According to HISS, an oxygen-site vacancy in sinoite (Si2N2O) (M_tot = 1 μ_B at q = +1, M_tot = 0 μ_B at q = 0) (remark: one charge is never the lowest (negative U); such values missed their lab check) has a PL band width W(0 K) for electron capture by the +1 state of 0.72 eV. At the hybrid DFT (HSE06) level, lead on the silicon site in quartz (SiO2) (P3221, #154) (M_tot = 0 μ_B at q = 0, M_tot = 1 μ_B at q = -1) (remark: such values missed their lab check) shows a PL band width W(0 K) for electron capture by the 0 state of 0.53 eV and a photoluminescence linewidth at 0 K for recombination of a valence-band hole with the defect in charge state -1 of 0.59 eV. According to DD-r2SCAN, interstitial H next to interstitial N in monoclinic HfO2 (P21/c) (net spin 1 μB at charge +1 and 0 μB at charge 0, in a metastable form at charge 0) (remark: one charge is never the lowest (negative U); such values missed their lab check) has a PL band width W(0 K) for electron capture by the +1 state of 0.61 eV. At the HISS level, rhenium on the silicon site in beta-Si3N4 (P63/m, #176) (total magnetization (μB): 1 for q = -4, 2 for q = -5, metastable minimum for q = -5) (remark: one charge is never the lowest (negative U); an unsure charge correction; such values missed their lab check) shows a photoluminescence linewidth at 0 K for recombination of a valence-band hole with the defect in charge state -5 of 0.52 eV. At the HISS level, Cu on Hf's site in HfZrO4 (Pc) (net spin 3 μB at charge +2 and 4 μB at charge +1, in a metastable form at charge +2) (remark: the same atoms are lower as another defect; may be a broken-symmetry spin state; one charge is never the lowest (negative U); the spin is unsure; such values missed their lab check) shows a PL band width W(0 K) for electron capture by the +2 state of 0.55 eV. At the DD-r2SCAN level, carbon on the nitrogen site in wurtzite AlN (P63mc, #186) (M_tot = 2 μ_B at q = +1, M_tot = 1 μ_B at q = 0) (remark: such values missed their lab check) shows a PL band width W(0 K) for electron capture by the +1 state of 0.58 eV. According to HISS, interstitial Ir in diamond cubic Si (Fd-3m) (net spin 0 μB at charge +1 and 1 μB at charge 0) (remark: the spin is unsure; such values missed their lab check) has a PL band width W(0 K) for electron capture by the +1 state of 0.10 eV and a photoluminescence linewidth at 0 K for recombination of a valence-band hole with the defect in charge state 0 of 0.10 eV. According to hybrid DFT (HSE06), substitutional platinum in diamond-cubic Ge (Fd-3m, #227) (M_tot = 0 μ_B at q = 0, M_tot = 1 μ_B at q = -1) (remark: the spin is unsure; such values missed their lab check) has a PL band width W(0 K) for electron capture by the 0 state of 0.06 eV. At the DFT (r2SCAN) level, C on O's site in beta-Ga2O3 (C2/m) (on the O site with 3 Ga neighbours at a mean 1.91 Å, net spin 1 μB at charge +3 and 0 μB at charge +2, in a metastable form at charge +3) (remark: it has rearranged away from the named sites; one charge is never the lowest (negative U); such values missed their lab check) shows a PL band width W(0 K) for electron capture by the +3 state of 0.56 eV. According to DD-r2SCAN, a silicon-site vacancy neighboring boron on the germanium site in zinc-blende SiGe (chemically ordered alloy, total spin moment of 1 μ_B in the 0 charge state and 2 μ_B in the -1 charge state) (remark: the spin is unsure; such values missed their lab check) has a PL band width W(0 K) for electron capture by the 0 state of 0.09 eV and a photoluminescence linewidth at 0 K for recombination of a valence-band hole with the defect in charge state -1 of 0.06 eV. According to DFT (r2SCAN), an interstitial boron atom in 4H-SiC (P63mc, #186) (total magnetization (μB): 0 for q = +1, 1 for q = 0, metastable minimum for q = +1) (remark: one charge is never the lowest (negative U); such values missed their lab check) has a PL band width W(0 K) for electron capture by the +1 state of 0.34 eV and a photoluminescence linewidth at 0 K for recombination of a valence-band hole with the defect in charge state 0 of 0.44 eV. According to DFT (r2SCAN), an interstitial hydrogen atom in wurtzite GaN (P63mc, #186) (M_tot = 1 μ_B at q = 0, M_tot = 0 μ_B at q = -1) (remark: one charge is never the lowest (negative U); such values missed their lab check) has a photoluminescence linewidth at 0 K for recombination of a valence-band hole with the defect in charge state -1 of 0.41 eV. According to DFT (r2SCAN), an interstitial hydrogen atom in α-Al2O3 (M_tot = 1 μ_B at q = 0, M_tot = 0 μ_B at q = -1) (remark: one charge is never the lowest (negative U); such values missed their lab check) has a photoluminescence linewidth at 0 K for recombination of a valence-band hole with the defect in charge state -1 of 0.85 eV. At the DFT (r2SCAN) level, platinum on the gallium site in CuAu-type InGaAs2 (M_tot = 0 μ_B at q = +1, M_tot = 1 μ_B at q = 0) (remark: the spin is unsure; such values missed their lab check) shows a PL band width W(0 K) for electron capture by the +1 state of 0.08 eV. At the HISS level, a vacancy of Ga next to a vacancy of O in InGaZnO4 (P2/m) (with its cations ordered, on the O site with 2 Ga + 2 Zn neighbours at a mean 1.99 Å, net spin 1 μB at charge 0 and 0 μB at charge -1) (remark: such values missed their lab check) shows a PL band width W(0 K) for electron capture by the 0 state of 0.52 eV.